DFT results

## η2-CuAl(001) (Al/Cu-terminated, axes b < c < a) with an adlayer of C atoms, A = 1.23 nm²
r2SCAN+rVV10//rev-vdW-DF2 results
remark: not checked against measurements; the surface itself rearranges; lies above a mixture of thinner and denser layers in rev-vdW-DF2
average formation energy per adsorbed species at 2.4 per square nanometre, relative to CH4 and H2 in the gas phase: 2.69 eV
average formation energy per adsorbed species at 4.1 per square nanometre, relative to CH4 and H2 in the gas phase: 2.68 eV
average formation energy per adsorbed species at 6.5 per square nanometre, relative to CH4 and H2 in the gas phase: 2.59 eV
average formation energy per adsorbed species at 8.9 per square nanometre, relative to CH4 and H2 in the gas phase: 2.63 eV

## alpha-Al2O3 [R-3c], Cl on O's site next to Mg on Al's site, charge +1, spin 1/2, about C1 symmetry, nucleus: O with 3 Al at 1.86 to 2.02 Å, with the most spin
PBEsol on HSE06 geometries results
remark: this charge is never the stable one
isotropic hyperfine parameter a for ¹⁷O: -26.6 MHz
anisotropic part b of the ¹⁷O hyperfine interaction (A∥ = a_iso + 2b): -76.3 MHz
¹⁷O NQCC: -6.88 MHz
N↑ − N↓ in the atom's Voronoi cell: 0.491 electrons

## step CH3OH* → CH3O* + H* on hfac-precovered Rh(211) (1.7 hfac/nm²), 1.78 nm² cell, hfac: hexafluoroacetylacetonate
optB88-vdW//rev-vdW-DF2 results
remark: not checked against measurements; the layer has a lower arrangement that the search missed; the search may have missed a lower arrangement of the layer
energy change of the surface reaction, each species adsorbed on its own: -0.10 eV

## Ga-Zn-O in the amorphous phase (Ga:Zn at. ratio 2:1), O atom (bonded to 2 Ga and 1 Zn; 3.35 Å from the defect) at an O vacancy holding one H (charge -1; as H on metal; the missing O was bonded to 3 Ga; nearest metals Ga at 1.6 Å, Ga at 1.7 Å, Ga at 2.2 Å, Zn at 3.3 Å and Ga at 3.5 Å)
r2SCAN meta-GGA results
remark: such values missed their lab check; a learned potential made the glass; metals trap two of the electrons
C_Q(¹⁷O): 5.44 MHz
EFG asymmetry parameter η: 0.10

## Co [Fm-3m], A step (close-packed, with a square microfacet) on the (111) surface, unreconstructed, one layer high, from the vicinal (223) surface with terraces 9.9 Å wide, for the Co atom with 10 neighbours within 2.94 Å
DFT (PBEsol) results
displacement Δz from the ideal bulk site along the outward normal of the vicinal surface: 0.05 Å
average bond length change relative to bulk: 0.0 %
mean energy of the filled d states (EF set to zero): -2.15 eV
atomic magnetic moment: 1.70 μ_B

## tetragonal P42/nmc HfO2 with Tm substituting 6.25% of the cation sites and charge-compensating vacancies on 1.56% of the O sites, fully relaxed, single Hf30Tm2O63 SQS
HSE06 hybrid DFT results
remark: not checked against measurements; the tetragonal cell is distorted, and is tetragonal only on average
ε∞ (mean): 4.39

## bare wurtzite ZnO(10-10), Mo atom (in ClMoO2; bonded to 2 O and Cl, and to 2 O of the surface) of reacted MoO2Cl2 (split into ClMoO2 (on O and Zn) and Cl (on Zn)), coverage 0.75 per nm²
HSE06 ΔSCF on r2SCAN+rVV10 geometries results
remark: its lab check passed, but had no case like this; its calibration, in a metal, may not carry over; other products may be lower; less sure, as electrons probably drifted into a level that the hole pulls down; functionals disagree widely; less sure for a transition metal in a compound
binding energy Eb of the molybdenum 3d5/2 level with respect to the vacuum level of the surface without adsorbates (calibrated to one measured line): 238.08 eV

## α-cristobalite SiO2(101) with 4.9 single silanols per nm², band of the O-H stretch of hydrogen-bonded OH bonded to La and Si (one mode per cell) at the reacting site after the step La-O-H* + HfCl4 → La-O-HfCl3* + HCl (earlier: LaCp3 binds at O-H and loses Cp as CpH, then H2O replaces the grafted group's Cp with OH, releasing CpH (twice)), 1.6 nm² cell
r2SCAN+rVV10 results
remark: such values missed their lab check in r2SCAN+rVV10; the product may have lower forms
band position (harmonic approximation): 3111 1/cm
harmonic wavenumber ν̃ of the deuterated analogue (D instead of H): 2277 1/cm

## tantalum trialuminide (TaAl3) [I4/mmm], D0₂₂, ideal shear in the (001)[010] system, relaxed (other stresses zero)
RPBE results
remark: past the first instability in r2SCAN
τ_true(γ = 24.5%): 15.6 GPa
τ_true(γ = 28%): 16.0 GPa
τ_true(γ = 31.5%): 15.9 GPa

## clean (100) surface of MgO, N atom (bonded to 2 C and Zr) of intact adsorbed Zr(NMe2)4, adsorbate coverage of 0.71 per nm²
HSE06 ΔSCF on r2SCAN+rVV10 geometries results
remark: its lab check passed, but had no case like this
binding energy Eb of the nitrogen 1s level with respect to the vacuum level of the surface without adsorbates (calibrated to one measured line): 401.88 eV

## O-vacancy defect in an a-Ga-Zn-O film composition of Ga:Zn = 1:5 (atomic), 150-atom model no. 7
HSE06 + transition-state theory with r2SCAN prefactors results
remark: a learned potential made the glass; not checked against measurements; corrected for the glass's own relaxation
lg(D / cm² s⁻¹) at 100 °C, Fermi level at EC, with trapping at charge 0: -22.5
lg(D / cm² s⁻¹) at 200 °C, Fermi level at EC, with trapping at charge 0: -18.1
lg(D / cm² s⁻¹) at 300 °C, Fermi level at EC, with trapping at charge 0: -15.2
lg(D / cm² s⁻¹) at 400 °C, Fermi level at EC, with trapping at charge 0: -13.1

## non-crystalline In–Ga–Zn oxide with [In]:[Ga]:[Zn] = 2:1:3, O atom (bonded to 2 In and 2 Zn at 1.94 to 2.28 Å), pristine, quenched model 6
LAK on r2SCAN geometries results
remark: such values missed their lab check; a learned potential made the glass
C_Q(¹⁷O): 1.39 MHz